Calculated properties

Compound; Case; Functional; Remark; net growth per cycle (GPC) of Si at 400 °C [atoms/nm²]; net growth per cycle (GPC) of Ti at 400 °C [atoms/nm²]
thermal ALD of TiSi2 on Si-terminated C49-TiSi2(021) (axes a < c < b) using Ti(CH3CH(CH3)O)4 and SiH2I2 dosed in that order; doses: 10 Pa for 2 s then 100 Pa for 10 s, with 5 s purges; a mean-field microkinetic model on rev-vdW-DF2 (worse than guessing on published processes); "this model missed its lab check; growth from the precursor alone may be false; the model has no sink for the precursor's carbon, so any that stays limits growth; some by-products' volatility is assumed; no growth of TiSi2, with solid SiC favoured; that may be false, as this functional puts deposition too far uphill; the precursor alone deposits more if its residues can form a compound"; 0.00; 0.00